Calculated properties

Crystal & Symmetry & Case & Functional & Remark & Result \\
\hline
Ni$_{60}$Al$_{15}$N$_{25}$ in the amorphous state & - & melt-quenched, spin-polarised run started ferromagnetic & LDA on PBEsol geometries & some light atoms bonded to each other; a learned potential made the glass & mean local moment magnitude 0.00 μB; largest per-atom magnetic moment in magnitude 0.00 μB \\
Ni$_{48}$Al$_{12}$N$_{40}$ in the amorphous state & - & melt-quenched, spin-polarised run started ferromagnetic & LDA on PBEsol geometries & some light atoms bonded to each other; partly a metal with trapped N2 molecules; its elements have begun to separate, so it may depend on the cell's size; not fully relaxed; a learned potential made the glass & mean local moment magnitude 0.00 μB; largest per-atom magnetic moment in magnitude 0.00 μB \\
V3Si & Pm-3n & randomly placed Si vacancies, 6.2 per 100 lattice sites, or 25% of the Si sites, begun with parallel moments & GGA-PBEsol & many defects may have changed form on relaxing & mean absolute local magnetic moment 0.00 μB; max. abs. site magnetic moment 0.02 μB \\
orthorhombic titanium monosilicide & Pnma, orthorhombic & random distribution of silicon vacancies, defect site fraction 3.1/100 overall, 6% on Si sites, spin-polarized with FM initial guess & r²SCAN on PBEsol geometries & this functional tends to overestimate metals' moments; relaxed without spin & mean absolute local magnetic moment 0.03 μB; max. abs. site magnetic moment 0.65 μB \\
cubic copper & Fm-3m, cubic & random distribution of Mo on the Cu sublattice, 12.0 per 100 host sites, ferromagnetic initial configuration & GGA-PBEsol & relaxed without spin & mean absolute local magnetic moment 0.00 μB; max. abs. site magnetic moment 0.00 μB \\
Co$_{65}$Ti$_{35}$ in the amorphous state & - & melt-quenched, spin-polarised run started ferromagnetic & LDA on PBEsol geometries & a learned potential made the glass & mean local moment magnitude 0.14 μB; largest per-atom magnetic moment in magnitude 1.12 μB \\